Crystal & Theory & Remark & Result \\
\hline
amorphous Si54La21P14Ca11 oxide & r2SCAN & a learned potential made the glass & ε$_{s}$ 8.36 \\
Si$_{0.81}$Na$_{0.14}$Ti$_{0.05}$O$_{x}$ glass & r2SCAN+rVV10 & a learned potential made the glass & volumetric mass density 2.315 g/cm3; E 58.1 GPa; average cation coordination number 4.18; avg. bond length 1.777 angstrom; formation energy relative to the pure elements -2.93 eV per atom \\
Si$_{0.56}$B$_{0.32}$Zn$_{0.12}$O$_{x}$ glass & r2SCAN & a learned potential made the glass & ε$_{s}$ 4.48 \\
amorphous Ge23Sb11Se42S24 & r2SCAN with HSE06's shift & a learned potential made the glass; this method failed a lab check: Tauc gap, between like materials & calculated optical gap E$_{opt}$ from Tauc extrapolation 1.86 eV \\